Computed values

sodium copper sulfide (NaCu4S4) in P-3m1, (0001) facet by RPBE (remark: on the CuS side of (0001), next to Cu and S) => dissociative adsorption barrier of gas-phase O2 (RPBE) 1.44 eV, RPBE transition-state energy for O2 dissociation 1.386 eV
Pd-Ag-Au compound Pd4Ag7Au in P-1, (1-21) facet by RPBE (remark: on (1−21), next to Ag and Pd) => dissociative adsorption barrier of gas-phase O2 (RPBE) 0.67 eV, ΔE‡(O2* dissociation, RPBE) 0.88 eV, RPBE transition-state energy for O2 dissociation 0.67 eV, E_ads(dissociated O2, adjacent fragments, RPBE) -0.63 eV
rocksalt niobium(IV) carbide, (100) facet by RPBE (remark: on (100), with the saddle 1.36 eV below the gas) => dissociative adsorption barrier of gas-phase O2 (RPBE) 0.00 eV
Pt-Be compound Pt3Be2 in P-3m1, (10-12) facet by the study of a molecule's splitting in DFT (RPBE, on a path from the gas that only a learned potential relaxed) (remark: on (10−12)) => dissociative adsorption barrier of gas-phase O2 (RPBE) 0.00 eV
Pd-Au-In compound Pd4Au3In in I4/mmm, (114) facet by RPBE (remark: on (114), next to In and Pd) => dissociative adsorption barrier of gas-phase O2 (RPBE) 0.83 eV, RPBE transition-state energy for O2 dissociation 0.83 eV
Pd-Au-Al compound Pd6Au2Al in C2/m, (310) facet by RPBE (remark: on (310), nearest to Al and Pd) => dissociative adsorption barrier of gas-phase O2 (RPBE) 0.05 eV
Mg-Ag-Zn compound MgAg7Zn4 in P-1, (-121) facet by RPBE (remark: on (−121), with the saddle 0.87 eV below the gas) => dissociative adsorption barrier of gas-phase O2 (RPBE) 0.00 eV
Y-Pd-In compound YPd2In in Fm-3m, (110) facet by RPBE (remark: on (110), with the saddle 2.66 eV below the gas) => dissociative adsorption barrier of gas-phase O2 (RPBE) 0.00 eV